Formula & Method & Remark & Adsorption energy from the free atom, once it has entered or rearranged the surface [eV] \\
\hline
lone Zr adatom at a square-microfaceted A step on Al(111) & r2SCAN+rVV10 & this method missed its lab check on metal adatoms; one such structure, met by chance & -6.414 \\
single Nb adatom at a close-packed step of fcc Co(100) & RPBE & the same calculation in r2SCAN+rVV10 missed its lab check on metal adatoms; one such structure, met by chance & -5.899 \\